DFT results

Within r2SCAN, a BaGe$_2$F$_6$(11$\bar{1}$) slab (C2/c, monoclinic) (terminated by F over F (out of GeF), Ge (out of GeF) and F, from the bulk band edges) is found to have an electron affinity of 1.8 eV.